Computed values

1. wurtzite ZnO, chromium on the zinc site (Cr_{Zn}), μ_tot(q = +2) = 2 μB, μ_tot(q = +1) = 3 μB: HSE06 hybrid DFT (remark: such barriers missed their lab check, and real ones can be far lower) classical hole capture barrier at charge +1 from the configuration coordinate diagram 0.01 eV
2. O-vacancy defect near the interface of an amorphous HfO2 film on amorphous SiO2 (model #2), 0.3 Å into the amorphous HfO2 from interface 1, total charge 0, reaction: the O vacancy + H2 → 2 H on its cations: HISS (remark: one path at one site in one model; the H2 is bound to the site; may include a change elsewhere in the stack; the start is hardly a minimum; not checked against measurements) forward energy barrier 0.05 eV, energy of the final state relative to the initial state -1.51 eV
3. P-4m2 Si3Ge with 1.9×10²⁰ Ga atoms/cm³ occupying 1.56% of the Ge positions, ordered alloy phase, periodic dopants in the neutral charge state, undoped r2SCAN lattice vectors, spin-orbit effects omitted: TASK on r2SCAN geometries (remark: not checked against measurements) hole–dopant scattering potential (rms matrix element × cell volume) for states 0.40 Å⁻¹ apart and 0.08 eV from the band edge 220 eV Å³
4. bare Pd(111), surface Pd atom (bonded to 2 H and 9 Pd, and to Si of the adsorbate; 0.2 Å above the adsorbate-free surface's top heavy atom) beside reacted SiH4 (split into SiH (on Pd) and 3 × H (on Pd)), coverage 0.95 per nm²: PBEsol ΔSCF on r2SCAN+rVV10 geometries (remark: its lab check passed, but had no case like this; other products may be lower) Pd 3d5/2 binding energy (referenced to the Fermi level, calibrated to one measured line) 336.05 eV, XPS chemical shift of Pd 3d5/2 from the substrate component 0.96 eV
5. W (space group Im-3m, No. 229), ordered Au-for-W substitution (1 per 16 W sites), neutral W15Au supercell, space group Pm-3m, uniaxial tension along [100], transverse stresses relaxed: r2SCAN meta-GGA true stress σ at a tensile strain of 15% 22.5 GPa, true stress σ at a tensile strain of 16.3% 22.7 GPa, true stress σ at a tensile strain of 17.5% 22.6 GPa, true stress σ at a tensile strain of 18.1% 21.9 GPa, true stress σ at a tensile strain of 18.8% 20.6 GPa, true stress σ at a tensile strain of 20% 17.7 GPa
6. sapphire (Al2O3), chlorine-zinc pair (Cl_{O}–Zn_{Al}), charge state 0: r2SCAN meta-GGA (remark: such values missed their lab check, which had only other elements) initial-state Al 2p core-level shift (CLS) in binding energy vs. pristine bulk, mean over 2 atoms 2.4 Å from the defect centre 0.06 eV, ΔE_B(Al 2p) w.r.t. perfect bulk (initial-state approx., 1 atom, 3.1 Å from defect center) 0.15 eV, ΔE_B(Al 2p) w.r.t. perfect bulk (initial-state approx., 1 atom, 3.4 Å from defect center) -0.16 eV, ΔE_B(Al 2p) w.r.t. perfect bulk (initial-state approx., 1 atom, 3.9 Å from defect center) -0.19 eV
7. MoSi2 (space group I4/mmm, No. 139), unsupported 1.19-nm-thick nanosheet with (101) faces, made, atomic layers: 12, termination: Si on Mo (both surfaces), as-cut outer layer spacing: 0.99 Å, adsorbate: N (ordered, top surface), coverage: 7.4 atoms/nm²: PBEsol on rescaled r2SCAN geometries (remark: this method missed its lab check on elements' work functions; partly reconstructed from the ideal cut) average work function of the top and bottom surfaces 4.95 eV
8. α-quartz GeO2 (space group P3_121, No. 152), boron on the germanium site (B_{Ge}), μ_tot(q = 0) = 1 μB, μ_tot(q = -1) = 0 μB: HISS mass-weighted structural difference ΔQ = (Σ m_i ΔR_i²)^½ between charge states 0 and -1 6.03 amu^½ Å, largest atom displacement on changing charge state, 0/-1 0.69 Å
9. gaseous WFCl2, name: dichlorofluorotungsten: G0W0@ωB97X-D3(BJ)//ωB97X-D3(BJ) (remark: not checked against measurements) binding energy of occupied level 1 counted down from the HOMO, degenerate levels counted once 8.7 eV, binding energy of occupied level 2 counted down from the HOMO, degenerate levels counted once 8.7 eV, binding energy of occupied level 3 counted down from the HOMO, degenerate levels counted once 9.7 eV, binding energy of occupied level 4 counted down from the HOMO, degenerate levels counted once 12.5 eV, binding energy of occupied level 5 counted down from the HOMO, degenerate levels counted once 12.9 eV, binding energy of occupied level 6 counted down from the HOMO, degenerate levels counted once 13.3 eV
10. B diffusion along the Σ11 (332)[1-10] symmetric tilt grain boundary in bcc Mo: r2SCAN meta-GGA (remark: this method missed its lab check) diffusion barrier of interstitial B along [1-10] 2.19 eV, diffusion barrier of interstitial B along [11-3] 0.93 eV
11. wurtzite Al0.67Sc0.33N with 4.17% Zn and 4.17% Hf on the cation sublattice, stress-free, single Al28Sc16Hf2Zn2N48 special quasirandom structure, collective polarization reversal through the hexagonal-BN-like intermediate: DFT (PBEsol) (remark: the same calculation in r2SCAN+rVV10 missed its lab check; real films switch at far lower fields) E_c (intrinsic, max. path slope, forward) 6.2 MV/cm, backward intrinsic coercive field (maximum-slope estimate from the switching path) 5.3 MV/cm
12. MgZn7Se8 (space group F-43m, No. 216), scandium on the magnesium site (Sc_{Mg}), alloy with ordered site occupancies: HSE06 + a hydrogenic model with r2SCAN's band mass (remark: less sure for a partly filled d or f shell; the host's gap may be too narrow; this method missed its lab check) (+/0) charge transition level above the VBM 2.47 eV, donor ionization energy (+/0) 0.02 eV
13. luzonite Ga3AlAs4, gold interstitial (Au_{i}), alloy with ordered site occupancies: HSE06 hybrid DFT (remark: a lower state may be missing; spin-orbit coupling matters here, and is left out; less sure for a partly filled d or f shell; this method missed its lab check) (+/-) charge transition level above the VBM 1.26 eV, (+/-) charge transition level below the CBM 0.41 eV
14. wurtzite GaN, indium-manganese pair (In_{Ga}–Mn_{Ga}), charge +1, spin 3/2, about C1 symmetry, nucleus: In with 4 N at 2.09 to 2.16 Å, part of the defect, 3.21 Å from the atom with the most spin: HSE06 hybrid DFT ¹¹⁵In nuclear quadrupole coupling constant 119 MHz, η_EFG 0.30, integrated spin magnetization in the atom's Voronoi volume 0.005 electrons, l = 0 projected spin population in the atom's PAW sphere 0.004 electrons, PAW-sphere p spin population of the atom 0.004 electrons, d-projected spin magnetization within the atom's PAW sphere -0.001 electrons
15. β-Ga2O3 (space group C2/m), Ti on Ga's site next to a vacancy of Ga, charge +1, spin 1/2, on the Ga site with 4 O at a mean 1.84 Å and the Ga site with 4 O at a mean 1.84 Å, about C2 symmetry, nucleus: Ga with 4 O at 1.82 to 1.87 Å, 3.53 Å from the atom with the most spin, mean of 2 alike: PBEsol on HSE06 geometries (remark: the ground state is unsure; may be spin-contaminated; the isotropic part lacks core polarization) ⁶⁹Ga isotropic hyperfine coupling 44.3 MHz, axial hyperfine coupling constant b of ⁶⁹Ga (with A∥ = a + 2b) -1.44 MHz
16. Al(CH2CHCH2)(CH3)2 adspecies on the Al termination of Ni2Al3(10-11): rev-vdW-DF2 (remark: this method missed its lab check on binding energies) harmonic free energy of adsorption at 10 Pa and 200 °C -0.81 eV, harmonic free energy of adsorption at 10 Pa and 300 °C -0.51 eV, harmonic free energy of adsorption at 10 Pa and 400 °C -0.21 eV
17. HfZrO4 (space group Pc, No. 7), scandium-silicon pair (Sc_{Hf}–Si_{Hf}), polar orthorhombic phase, Hf and Zr in alternate (001) planes, charge -1, atom: O with 2 Zr at 2.05 to 2.15 Å, 1 Sc at 2.06 Å and 1 Si at 2.66 Å, 2.1 Å from the defect: HSE06 ΔSCF on r2SCAN geometries (remark: such values missed their lab check) oxygen 1s core-electron binding energy minus its value at the same site in the defect-free lattice -0.98 eV, O 1s core-level shift with respect to the site-averaged pristine bulk value -0.75 eV
18. Co(0001) (clean surface), N atom (bonded to N and C, and to 2 Co of the surface) of intact adsorbed benzotriazole, adsorption density 1.19 nm⁻²: RPBE ΔSCF on r2SCAN+rVV10 geometries (remark: its lab check passed, but had no case like this) N 1s binding energy (referenced to the Fermi level, calibrated to one measured line) 399.50 eV
19. hexagonal La2O3 (space group P-3m1, No. 164), fluorine-vacancy pair (F_{O}–V_{O}), charge -1, spin 1, on the O site with 6 La at a mean 2.73 Å and the O site with 4 La at a mean 2.39 Å, about Cs symmetry, nucleus: F with 6 La at 2.67 to 2.95 Å and 3 O at 2.96 to 3.06 Å, part of the defect, 4.91 Å from the atom with the most spin: r2SCAN on HSE06 geometries integrated spin magnetization in the atom's Voronoi volume 0.034 electrons
20. the gas-phase ion-pair formation e⁻ + NbCl5(C2H4) → NbCl4(C2H4)⁺ + Cl⁻ + e⁻: ωB97M-V//ωB97X-D3(BJ) (remark: not checked against measurements) 0 K thermochemical limit for the reaction 6.87 eV
21. Pca2₁ Hf0.5Zr0.5O2 with La on 6.25% and Ta on 6.25% of the cation sites, -2% biaxially strained (001) film, disorder represented by a single Hf14Zr14La2Ta2O64 SQS, concerted polarization flip along the tetragonal pathway: r2SCAN+rVV10 average displacement of the anions with respect to the cations 0.579 Å, average dynamical charge per anion along the switching path -2.04 e
22. Ge(111), with one H on each top Ge atom, gain peak (mostly the Ge-H stretch of GeH bonded to three Ge) in the infrared difference spectrum (after less before, reacting groups only, field normal to the surface, 20 cm-1 line width) of the step Ge-H* + MoO2Cl2 → Ge-MoO2Cl* + HCl, 1.2 nm² cell: r2SCAN+rVV10 (remark: the product may have lower forms) harmonic frequency ω 2074 cm⁻¹
23. (010) facet of YF3, reaction Y* + 3 F* + 2 CO(g) → Y vacancy + YF3(CO)2(g) at a top Y atom (originally bonded to 8 F), 1.66 nm² surface cell: ωB97M-V//r2SCAN+rVV10 (remark: not checked against measurements) total reaction energy per atom removed 5.73 eV
24. wurtzite AlN (space group P63mc), O on N's site next to O on N's site, charge +1, spin 1/2, about Cs symmetry, nucleus: Al with 4 N at 1.88 to 1.90 Å, 5.3 Å from the atom with the most spin: HSE06 hybrid DFT (remark: this charge is never the stable one; the isotropic part lacks core polarization) ²⁷Al isotropic hyperfine coupling constant 41.5 MHz, ²⁷Al anisotropic hyperfine constant b (A∥ = a + 2b) 2.06 MHz